- amorphous Al2O3 with 7.2 OH/nm², reaction OH* + BuCCH → C6H9* + H2O (BuCCH = 1-hexyne), cell footprint 1.11 nm², gas pressure set to 10 Pa: transition-state theory on rev-vdW-DF2//r²SCAN+rVV10 (remark: this method missed its lab check on sticking probabilities; includes a surface proton's move; one patch of a glass that a learned potential made; the slab has a lower form) Arrhenius activation energy of the reaction from the adsorbed state (250 °C) 1.14 eV, log10 of the rate constant of the reaction from the adsorbed state in s⁻¹ (250 °C) 0.1
- the aqueous cleavage of the Si-Ge bond of Si(GeH3)2F-GeH3 (a cluster model of SiGe) by HF2⁻, 3 further explicit waters, etchant at 1 mol/L, associative path: ωB97M-V/C-PCM//B3LYP-D4 (remark: this method missed its lab check; no saddle was found, so a constrained structure stands in for it) Gibbs energy of the first transition state relative to the separated reactants (Si-F forms, 25 °C) 56.3 kJ/mol, Gibbs energy of the second transition state relative to the separated reactants (Si-Ge breaks, 25 °C) 53.8 kJ/mol, Gibbs energy of the third transition state relative to the separated reactants (Si-F forms and 2 H transfers, 25 °C) 57.1 kJ/mol
- gas-phase addition Mo((CH3)3CN)2(N(CH3)2)2 + NH3 → Mo((CH3)3CNH)((CH3)3CN)(N(CH3)2)2(NH2): transition-state theory with Eckart tunneling on PW6B95-D3(BJ)//ωB97X-D3(BJ) (remark: not checked against measurements; may be far slower at low pressure) log10 of the rate constant in cm³ molecule⁻¹ s⁻¹ (100 °C, high-pressure limit) -29.5, log10 of the rate constant in cm³ molecule⁻¹ s⁻¹ (200 °C, high-pressure limit) -26.5, log10 of the rate constant in cm³ molecule⁻¹ s⁻¹ (300 °C, high-pressure limit) -24.5, log10 of the rate constant in cm³ molecule⁻¹ s⁻¹ (400 °C, high-pressure limit) -22.9
- defect complex of N_O and F near the interface of amorphous Al2O3 on amorphous InGaZnO4, at a depth of 2.5 Å in amorphous InGaZnO4 from interface 1: HSE06 (remark: one site in one model; not checked against measurements) binding energy (positive if bound) relative to a free F atom (charge 0 before and after) 3.09 eV
- gaseous ZnH(hmds), name: (bis(trimethylsilyl)amido)hydridozinc: ωB97X-D3(BJ) Hirshfeld charge on the Zn atom 0.46 e, Hirshfeld charge on the lone H on the central Zn -0.16 e, Hirshfeld charge on the bis(trimethylsilyl)amido ligand -0.29 e
- surface reaction cyclo[CH(SiCl)CHCHCHCH](ads) → Cp(ads) + SiCl(ads) on δ-Ni2Si(100) with Ni termination (b < a < c setting): harmonic transition-state theory on RPBE//rev-vdW-DF2 log10 of the forward rate constant in s⁻¹ (200 °C) 7.0, log10 of the forward rate constant in s⁻¹ (300 °C) 8.2, log10 of the forward rate constant in s⁻¹ (400 °C) 9.0, log10 of the backward rate constant in s⁻¹ (300 °C, per site at unit coverages) 5.8
- amorphous In-Ga-Zn oxide (In:Ga:Zn = 4:1:1), O atom (bonded to 4 In; 2.76 Å from the defect) at an O vacancy (charge 0; the missing O was bonded to 3 In and 1 Zn; nearest metals In at 1.9 Å, In at 2.0 Å, In at 2.4 Å, Zn at 2.7 Å and Ga at 3.6 Å): LAK on r²SCAN geometries (remark: such values missed their lab check; a learned potential made the glass; it may ionize in a larger cell) quadrupole coupling C_Q of ¹⁷O -2.49 MHz
- reaction Co(tmeda)Cl2* → Co(tmeda)Cl* + Cl* on Co/Si-terminated CoSi(100), tmeda: tetramethylethylenediamine: harmonic transition-state theory on RPBE//rev-vdW-DF2 log10 of the forward rate constant in s⁻¹ (200 °C) 11.3, log10 of the forward rate constant in s⁻¹ (300 °C) 11.6, log10 of the forward rate constant in s⁻¹ (400 °C) 11.7, log10 of the backward rate constant in s⁻¹ (300 °C, per site at unit coverages) 11.9, log10 of the reaction probability per collision from the gas (300 °C) -0.3
- amorphous SiO2 with 4.1 OH/nm², reaction [C4H10O2Si]H* + Hf(NMe2)4 → [C4H10O2Si]Hf(NMe2)3* + HNMe2 (Hf(NMe2)4 = tetrakis(dimethylamido)hafnium) at a full inhibitor layer of butyltrihydroxysilane (bound by Si(nBu)(OH)3 + H* → SiC4H11O2* + H2O; 2.8 per nm²), cell footprint 1.45 nm², gas pressure set to 10 Pa: transition-state theory on HSE06-D3(BJ)//r²SCAN+rVV10 (remark: not checked against measurements; an upper limit; one patch of a glass that a learned potential made; the slab has a lower form; with estimated vibrations) log10 of the net rate per site in s⁻¹, ignoring competing reactions (150 °C) 4.1, log10 of the net rate per site in s⁻¹, ignoring competing reactions (250 °C) 4.1, log10 of the net rate per site in s⁻¹, ignoring competing reactions (350 °C) 4.0
- clean RuAl(110) surface, C atom (bonded to H and 2 C; one of 4 alike) of intact adsorbed MgCp2, adsorbed at an areal density of 1.00/nm²: PBEsol ΔSCF on r²SCAN+rVV10 geometries (remark: its lab check passed, but had no case like this; partly dissociated, with a bond stretched by over 18%; at best metastable, as a reacted form is lower) core-level C 1s binding energy (from the Fermi level, calibrated to one measured line) 283.98 eV
- indium replacing one silicon atom in the topmost atomic plane of the nickel/silicon-terminated (111) surface of NiSi, shortest axis b, longest axis c: rev-vdW-DF2 (remark: this method missed its lab check on pure metals) substitution energy (In taken from gaseous InH3 minus 3/2 H2, Si returned to solid Si) -2.06 eV, segregation energy (from the like site 4.9 Å deep, negative if this site is favored) -1.25 eV
- Mo3Al [Pm-3n], H trapped at a vacancy of Al, Al vacancy creation plus H insertion beside 3 Mo, chemical potentials set by H2 gas and pure aluminum: RPBE on rescaled r²SCAN geometries (remark: not checked against measurements) solution energy (without zero-point energy) 3.22 eV, solution energy (with zero-point energy from r2SCAN) 3.26 eV
- a free-standing (11-20) film of 7 cation layers cut from wurtzite (P63mc) GaN, bare: r²SCAN+rVV10 (remark: not checked against measurements; the k-mesh can miss a band edge) ionisation energy (mean of both faces) 6.10 eV, electron affinity (mean of both faces) 3.96 eV, calculated band gap (counting any surface states) 2.14 eV
- isolated Cr⁰–As⁰ atom pair, lowest electronic state found, classical scattering, repulsive part of the potential, vs. center-of-mass energy: scalar-relativistic LDA (remark: not checked against measurements) momentum-transfer cross section (at 100 eV) 3.69 Å², momentum-transfer cross section (at 300 eV) 2.28 Å², momentum-transfer cross section (at 1000 eV) 1.16 Å², momentum-transfer cross section (at 3000 eV) 0.588 Å²
- gas-phase electron-impact dissociative ionization CF3CO + e⁻ → O⁺ + CF3C + 2e⁻, parent molecule: trifluoroacetyl radical: PBE0-D3(BJ)//ωB97X-D3(BJ) (remark: not checked against measurements) thermochemical threshold energy at 0 K 21.95 eV
- interstitial H in amorphous In-Sn-Zn oxide (In:Sn:Zn = 3:1:2), 145-atom sample no. 1, Fermi level at the conduction band minimum, against ½H2: DD-PBE0 (remark: a learned potential made the glass; the activation energy is too high, to judge by measurements) lowest formation energy plus long-range migration barrier (charge +1) 0.22 eV
- CF3CHO* → CF3CO* + H* on Ru(0001): harmonic transition-state theory on rev-vdW-DF2 (remark: this method missed its lab check on barriers) log10 of the forward rate constant in s⁻¹ (200 °C) 12.1, log10 of the forward rate constant in s⁻¹ (300 °C) 12.4, log10 of the forward rate constant in s⁻¹ (400 °C) 12.6, log10 of the backward rate constant in s⁻¹ (300 °C, per site at unit coverages) 7.7, log10 of the reaction probability per collision from the gas (300 °C) 0.0
- gaseous MoPhF5, name: pentafluoro(phenyl)molybdenum: ωB97M-V without VV10//ωB97X-D3(BJ) dipole moment 3.98 D
- NiAl [Pm-3m], S trapped at a vacancy of Al, S next to 8 Ni and 6 Al, including the vacancy's formation, S taken from H2S with release of H2, removed Al referred to the pure element: PBEsol on rescaled r²SCAN geometries (remark: not checked against measurements) solution energy (without zero-point energy) 2.38 eV, solution energy (with zero-point energy from r2SCAN) 2.26 eV
- decomposition CH3CCH2* → CH3CCH* + H* over Al-terminated γ-TiAl(110): rev-vdW-DF2 C-H distance in the transition state (breaking bond) 1.60 Å, magnitude of the transition state's imaginary frequency (rigid slab) 870 cm-1, net Bader charge on the adsorbate in the transition state -2.54 e, zero-point correction to the forward barrier -0.14 eV
- the reaction Hf(NH2)I* + H* → Hf(NH2)* + HI* on Hf/N-terminated HfN(100): optB88-vdW//rev-vdW-DF2 (remark: the same calculation in rev-vdW-DF2 missed its lab check; the program warned about an electronic state; close to its periodic image, so may depend on the cell's size; freeing the products takes more than this barrier; probably too high; only an estimate, as no saddle converged; a reactant or product has no intact minimum) activation barrier from the separately adsorbed reactants 2.81 eV
- gas-phase reaction As(NHtBu)3 → As(NH2)(NHtBu)2 + Me2C=CH2: ωB97M(2)//PBE0-D3(BJ) (remark: not checked against measurements) activation enthalpy at 298 K (one step) 282.0 kJ/mol
- a-InGaZnO4 cooled at a rate of 3 × 10¹² K/s, O atom (bonded to 1 In, 1 Ga and 2 Zn at 1.88 to 2.29 Å), quenched, defect-free, sample ID 5: r²SCAN with semicore states (remark: such values missed their lab check; a learned potential made the glass) quadrupole coupling C_Q of ¹⁷O -2.34 MHz
- wurtzite GaN with Zn on 4.17% of the cation sites and O on 4.17% of the anion sites, stress-free, one quasi-random Ga46Zn2N46O2 cell, single domain: r²SCAN (remark: not checked against measurements) piezoelectric constant e33 0.75 C/m², piezoelectric constant e31 -0.40 C/m², piezoelectric constant e15 -0.28 C/m², piezoelectric constant e31,f of a clamped film -0.59 C/m²